* the reaction AlI3* → AlI2* + I* on Al-terminated Al3Ti(110) precovered with 15.0 F per nm², 1.4 nm² cell: optB88-vdW//rev-vdW-DF2 (remark: the same calculation in rev-vdW-DF2 missed its lab check on clean surfaces' barriers; the layer has a lower arrangement that the search missed; the surface itself rearranges; the layer rearranges into a higher form than its reference, and a lower one may exist; may include a further rebuilding of the surface; only an estimate, as no saddle converged; it binds differently on the clean surface) change in apparent activation energy relative to the clean surface, both measured from the gas phase 2.36 eV
* reaction Co(tmeda)Cl2* → CoCl2* + tmeda* on Si-terminated CoSi2(111) precovered with 6.1 I per nm², 1.49 nm² cell, tmeda: tetramethylethylenediamine: RPBE//rev-vdW-DF2 (remark: the layer rearranges into a higher form than its reference, and a lower one may exist; the search may have missed a lower arrangement of the layer; getting through the layer probably has a higher barrier; it binds differently on the clean surface) change in apparent activation energy relative to the clean surface, both measured from the gas phase 2.40 eV
* reaction Rh(EtCp)(chd)* + O* → Rh(cyclo[C(CHCH3)CHCHCHCH])(chd)* + OH* on Rh(111) precovered with 7.6 O per nm², 1.57 nm² cell, chd: 1,3-cyclohexadiene: r2SCAN+rVV10//rev-vdW-DF2 (remark: the same calculation in rev-vdW-DF2 missed its lab check on clean surfaces' barriers; the layer has a lower arrangement that the search missed; the layer rearranges into a lower form than its reference; the search may have missed a lower arrangement of the layer; the slab's lower magnetic state isn't used; it binds differently on the clean surface; the clean surface's cell may differ in width) change in apparent activation energy relative to the clean surface, both measured from the gas phase 1.20 eV
* decomposition of WOCl₄* to WOCl₃* + Cl* over silicon-terminated tetragonal WSi₂(112) with preadsorbed hydrogen (7.2 atoms/nm²), slab cell with a surface area of 1.24 nm²: r2SCAN+rVV10//rev-vdW-DF2 (remark: the same calculation in rev-vdW-DF2 missed its lab check on clean surfaces' barriers; the layer rearranges into a higher form than its reference, and a lower one may exist; the clean surface was searched harder than the layer; DFT didn't follow the whole path; the clean surface's value is doubtful; it binds differently on the clean surface) change in apparent activation energy relative to the clean surface, both measured from the gas phase 1.16 eV
* surface step Mo(acac)3* → Mo(acac)2* + acac* on a slab of Mo(110) carrying 3.4 preadsorbed C₂H₅ per nm², 1.75 nm² cell, acac: acetylacetonate: optB88-vdW//rev-vdW-DF2 (remark: the same calculation in rev-vdW-DF2 missed its lab check on clean surfaces' barriers; it binds differently on the clean surface) change in apparent activation energy relative to the clean surface, both measured from the gas phase 1.74 eV
* reaction Ru(cymene)(chd)* + O* → Ru(cyclo[C(CH(CH3)2)CHCHC(CH2)CHCH])(chd)* + OH* on Ru(0001) precovered with 5.0 O per nm², 1.59 nm² cell, chd: 1,3-cyclohexadiene, cymene: p-cymene: r2SCAN+rVV10//rev-vdW-DF2 (remark: the same calculation in rev-vdW-DF2 missed its lab check on clean surfaces' barriers; the clean surface's cell may differ in width) change in apparent activation energy relative to the clean surface, both measured from the gas phase 0.94 eV
* reaction Si2H6* + F* → SiH3SiH2* + HF* on Si-terminated MnP-type RhSi(011) (axes b < a < c) precovered with 10.1 F per nm², slab cell with a surface area of 1.58 nm²: r2SCAN+rVV10//rev-vdW-DF2 (remark: the same calculation in rev-vdW-DF2 missed its lab check on clean surfaces' barriers; the layer has a lower arrangement that the search missed; the barrier may be too high, as the path starts above the reactants' lowest state; the surface itself rearranges; the layer rearranges into a lower form than its reference; may include a further rebuilding of the surface; a lower path, on which other bonds change too, may exist; the clean surface was searched harder than the layer; the clean surface's value is doubtful) change in apparent activation energy relative to the clean surface, both measured from the gas phase 2.23 eV
* reaction Co(iPr-dad)2* → Co(CH3CH(CH3)NCHCNCH(CH3)CH3)(iPr-dad)* + H* on Co/Si-terminated CoSi(100) precovered with 2.6 CH3 per nm², 1.56 nm² cell, iPr-dad: 1,4-diisopropyl-1,4-diazabutadiene: optB88-vdW//rev-vdW-DF2 (remark: the same calculation in rev-vdW-DF2 missed its lab check on clean surfaces' barriers) change in apparent activation energy relative to the clean surface, both measured from the gas phase 0.17 eV